Relaxed structures from a DFT study of a free-standing 1.67 nm diameter [110] nanowire of Rh (Fm-3m); 43 atoms per repeat

They can include metastable forms, forms that only their symmetry keeps from distorting, and reference structures, such as a clean host or a free molecule. Many lattices were held, and may come from another functional.

A wire (43 Rh atoms), relaxed in PBEsol:
43
Lattice="2.6902 0 0 0 27.1 0 0 -13.55 23.4693" pbc="T F F"
Rh 1.345 9.059 5.248
Rh 0 2.244 5.33
Rh 1.345 4.49 5.263
Rh 0 6.779 5.264
Rh 0 11.31 5.321
Rh 0 0.708 7.444
Rh 1.345 2.959 7.423
Rh 0 5.253 7.406
Rh 1.345 7.554 7.402
Rh 0 9.841 7.399
Rh 1.345 12.13 7.419
Rh 0 8.322 9.547
Rh 0 -0.774 9.597
Rh 1.345 1.438 9.574
Rh 0 3.717 9.573
Rh 1.345 6.023 9.558
Rh 1.345 10.6 9.556
Rh 0 12.875 9.574
Rh 1.345 -0.088 11.737
Rh 0 2.187 11.743
Rh 0 6.775 11.735
Rh 1.345 9.078 11.718
Rh 0 11.363 11.727
Rh 1.345 13.638 11.732
Rh 1.345 4.472 11.751
Rh 0 0.675 13.896
Rh 1.345 2.95 13.913
Rh 0 5.228 13.922
Rh 1.345 7.527 13.912
Rh 0 9.833 13.897
Rh 1.345 12.112 13.895
Rh 0 14.324 13.872
Rh 1.345 10.591 16.046
Rh 0 12.842 16.025
Rh 1.345 1.42 16.05
Rh 0 3.709 16.07
Rh 1.345 5.996 16.067
Rh 0 8.297 16.063
Rh 0 2.24 18.148
Rh 0 11.306 18.139
Rh 1.345 4.491 18.222
Rh 0 6.771 18.206
Rh 1.345 9.06 18.206

A wire (43 Rh atoms), relaxed in r2SCAN:
43
Lattice="2.6902 0 0 0 27.1 0 0 -13.55 23.4693" pbc="T F F"
Rh 1.345 4.473 5.208
Rh 0 6.778 5.207
Rh 1.345 9.076 5.186
Rh 0 2.204 5.279
Rh 0 11.347 5.268
Rh 0 0.657 7.408
Rh 1.345 2.929 7.39
Rh 0 5.242 7.371
Rh 1.345 7.563 7.364
Rh 0 9.871 7.357
Rh 1.345 12.182 7.382
Rh 1.345 6.019 9.539
Rh 0 8.337 9.526
Rh 1.345 10.633 9.535
Rh 0 -0.834 9.577
Rh 1.345 1.396 9.557
Rh 0 3.692 9.555
Rh 0 12.928 9.556
Rh 1.345 -0.146 11.74
Rh 0 2.15 11.744
Rh 0 6.775 11.735
Rh 1.345 9.097 11.715
Rh 0 11.4 11.725
Rh 1.345 13.696 11.729
Rh 1.345 4.453 11.754
Rh 0 0.622 13.913
Rh 1.345 2.917 13.934
Rh 0 5.213 13.943
Rh 1.345 7.531 13.931
Rh 0 9.858 13.914
Rh 1.345 12.154 13.913
Rh 0 14.384 13.893
Rh 1.345 1.368 16.087
Rh 0 3.679 16.113
Rh 1.345 5.987 16.105
Rh 0 8.308 16.098
Rh 1.345 10.621 16.08
Rh 0 12.893 16.061
Rh 0 2.203 18.201
Rh 0 11.346 18.19
Rh 1.345 4.474 18.283
Rh 0 6.772 18.262
Rh 1.345 9.077 18.262

A wire (43 Rh atoms, net moment 0.9 μB), relaxed in r2SCAN:
43
Lattice="2.6902 0 0 0 27.1 0 0 -13.55 23.4693" pbc="T F F"
Rh 1.345 4.467 5.205
Rh 0 6.767 5.205
Rh 1.345 9.08 5.18
Rh 0 2.197 5.273
Rh 0 11.356 5.256
Rh 0 9.876 7.346
Rh 0 0.648 7.407
Rh 1.345 2.925 7.385
Rh 0 5.238 7.37
Rh 1.345 7.557 7.362
Rh 1.345 12.186 7.376
Rh 1.345 6.014 9.543
Rh 0 8.334 9.528
Rh 1.345 10.635 9.539
Rh 0 -0.85 9.561
Rh 1.345 1.388 9.558
Rh 0 3.689 9.55
Rh 0 12.932 9.561
Rh 1.345 -0.153 11.73
Rh 0 2.148 11.74
Rh 1.345 4.455 11.748
Rh 0 6.776 11.736
Rh 1.345 9.096 11.719
Rh 0 11.404 11.728
Rh 1.345 13.705 11.74
Rh 0 0.618 13.907
Rh 1.345 2.915 13.93
Rh 0 5.216 13.94
Rh 1.345 7.536 13.927
Rh 0 9.86 13.916
Rh 1.345 12.16 13.912
Rh 0 14.398 13.906
Rh 1.345 1.362 16.092
Rh 0 3.671 16.122
Rh 1.345 5.992 16.106
Rh 0 8.312 16.101
Rh 1.345 10.621 16.086
Rh 0 12.895 16.063
Rh 0 2.194 18.215
Rh 0 11.365 18.198
Rh 1.345 4.471 18.288
Rh 0 6.779 18.264
Rh 1.345 9.09 18.269
